Q: What does HSE give for Li/P co-substituted wurtzite GaN with cation-site fractions of 8.33% Li and 8.33% P (no applied stress, one SQS realization with cell contents Ga40Li4P4N48, uniformly poled (one domain)) (remark: not checked against measurements)?
A: The stiffness coefficient C11 is 318 GPa, the stiffness coefficient C12 is 115 GPa, the stiffness coefficient C13 is 86 GPa, the stiffness coefficient C33 is 311 GPa and the stiffness coefficient C44 is 87 GPa.

Task: estimate the LAK with a full core hole on r²SCAN geometries result for an O atom (neighbours In at 2.11 Å (which has 5 O), In at 2.12 Å (5 O), In at 2.13 Å (5 O); 2.81 Å from the defect) at an O vacancy (charge 0; the missing O was bonded to 1 In, 1 Ga and 1 Zn; nearest metals Ga at 1.7 Å, Zn at 1.8 Å, In at 2.4 Å, Zn at 3.2 Å and In at 3.4 Å) in amorphous InGaZnO4 (a-InGaZnO4) (broadening of 1 eV, energy axis shifted so the ZnO peak matches experiment) (remark: such values missed their lab check; a learned potential made the glass).
Answer: oxygen K-edge photoabsorption onset (defined by σ reaching 0.25 Mb) 531.22 eV, intensity-weighted mean energy of the O K-edge absorption (528–548 eV) 538.28 eV, photon energy of the 1st of 3 absorption maxima at the oxygen K edge 532.7 eV, energy position of oxygen K-edge XANES peak 2 of 3 539.5 eV and E_peak (O K-edge absorption, peak 3 of 3) 544.2 eV

Q: What does r²SCAN+rVV10 give for the reaction OH* + Si(nBu)(OH)3 → C4H11O3Si* + H2O (Si(nBu)(OH)3 = butyltrihydroxysilane) on amorphous HfO2 with 6.7 OH per 100 Å² of surface (simulation cell cross-section 1.19 nm²) (remark: this method missed its lab check on barriers; a lower path may exist; one patch of a glass that a learned potential made)?
A: The ETS − EIS, with the adsorbed state as initial state (IS) is 0.51 eV and the ΔETS (vs. separated reactants) is -1.46 eV.

Q: What does binary-encounter-Bethe (BEB) theory on Hartree-Fock orbitals with an ωB97M-V threshold give for gaseous ZnMe2(thf) (name: dimethyl(tetrahydrofuran)zinc) (remark: not checked against measurements)?
A: The peak value of the total electron ionisation cross-section Q_ion is 20.0 Å² and the energy of the electron-impact ionisation cross-section maximum is 80 eV.

Q: What does r²SCAN + Boltzmann transport with a constant mean free path give for orthorhombic Nb1 P1 V1 in Pnma (r2SCAN-relaxed structure, b < a < c) (remark: this method missed its lab check)?
A: The 1/(e·abs(mean RH)) at 295 K is 3.79 ×10²² cm⁻³ and the Hall mobility per nanometre of carrier mean free path (T = 295 K) is 1.42 cm²/Vs.

Q: What does harmonic transition-state theory on r²SCAN+rVV10//rev-vdW-DF2 give for decomposition of surface-bound CH3CO to CH3C* and O* on Ru/Si-terminated CsCl-type RuSi (110) (remark: the same calculation in rev-vdW-DF2 missed its lab check on barriers)?
A: The log10 of the forward rate coefficient in s⁻¹ at 200 °C is 0.8, the log10 of the forward rate coefficient in s⁻¹ at 300 °C is 2.7, the log10 of the forward rate coefficient in s⁻¹ at 400 °C is 4.1 and the log10 of the reverse rate constant in s⁻¹ at 300 °C, per site at unit coverages is 0.4.

Q: What does r²SCAN give for interstitial H in amorphous In2O3 (mean over sites, Fermi level at the conduction band minimum, against ½H2) (remark: a learned potential made the glass; not checked against measurements)?
A: The E_f (q = +1) is -1.49 eV and the energy of formation at charge -1, taking only the hydride form for charge -1 is 1.64 eV.

Q: What does r²SCAN+rVV10//PBE0-D3(BJ) give for the gas-phase reaction NiCp(NO) → Ni(NO) + Cp (remark: not checked against measurements)?
A: The ΔH_298K of reaction is 452.9 kJ/mol.

Task: estimate the GGA-PBEsol result for interstitial O at the asymmetric 33.6° grain boundary (-2 -13 5)/(-3 -3 2) (Σ33) in bcc Mo (site ranked 47 of 90 from the most stable by a learned potential, 0.72 solute atoms per nm²) (remark: not checked against measurements).
Answer: energy change on moving the solute from its most stable site in bulk Mo to this site (negative if bound) -0.96 eV

Q: What does r²SCAN+rVV10 give for a C atom (bonded to 2 H and 2 C) of gaseous (2,4-dimethylpentadienyl)(ethylcyclopentadienyl)ruthenium (Ru(EtCp)(dmpd)) (isolated molecule)?
A: The minimum C–H bond length is 1.09 Å, the distance from C to its farthest bonded H neighbor is 1.10 Å, the minimum C–C bond length is 1.50 Å and the max. C-C bond distance is 1.52 Å.

Q: What does RPBE give for Rh self-diffusion along the coincidence interface of Rh(111) with O-terminated α-quartz SiO2(0001) (matched at 13:4 surface cells, rotated by 13.9°, SiO2 strained by -1.5% and -1.5%) (remark: the same calculation in r2SCAN missed its lab check; an idealized interface)?
A: The diffusion barrier of the Rh vacancy along [-101] is 1.60 eV and the diffusion barrier of the Rh vacancy along [1-21] is 1.60 eV.

Q: What does r²SCAN give for interstitial Ru in amorphous HfO2 (q = +1, average of the lowest-energy sites of the cells) (remark: this method missed its lab check; a learned potential made the glass)?
A: The shortest Ru–X distance (X = any atom) is 2.05 Å.

Task: estimate the r²SCAN+rVV10 result for ethanethiol inhibitor adsorbed on uncovered Al(111) (adsorbed without dissociation, 0.91/nm²).
Answer: E_def(surface) 0.04 eV, adsorbate strain energy (distortion/interaction analysis) 0.03 eV, interaction energy of the deformed adsorbate and surface -0.63 eV and ΔEc,nl on adsorption (nonlocal dispersion term) -0.24 eV

Q: What does LAK + Boltzmann transport give for D513 Cu2Al3(11-20) with one adsorbed F atom per cell (slab cell with in-plane area A = 142 Å^2) (remark: the same calculation in r2SCAN missed its lab check on pure metals; a wider cell would probably scatter more)?
A: The fraction of drift momentum lost in surface scattering, 1 - p (0 if specular) is 0.432, the surface-scattering contribution to the resistivity–thickness product per surface, thick-film limit, averaged over current directions is 12.28 μΩ cm nm, the thickness-normalised excess resistivity Δρ·d for one surface of a thick film, current in the [0001] direction is 16.02 μΩ cm nm, the thickness-normalised excess resistivity Δρ·d for one surface of a thick film, current in the [1-100] direction is 8.48 μΩ cm nm, the diffuse electron scattering cross section per defect is 15.4 Å² and the defect-induced increase in the resistivity-thickness product, scaled to a defect density of 1 nm⁻² is 4.38 μΩ cm nm.

Q: What does LAK on r²SCAN geometries give for an O atom (bonded to 1 Ga and 3 Zn at 1.90 to 2.03 Å) in amorphous gallium-zinc oxide (1:5 Ga:Zn) (melt-quench model no. 2, without defects) (remark: such values missed their lab check; a learned potential made the glass)?
A: The ¹⁷O NMR quadrupolar coupling parameter C_Q is -2.76 MHz.

Task: estimate the ωB97M-V//ωB97X-D3(BJ) result for the gas-phase ion-pair formation e⁻ + ScMe2 → ScMe⁺ + CH3⁻ + e⁻ (remark: not checked against measurements).
Answer: Eth (thermochemical, 0 K) 8.60 eV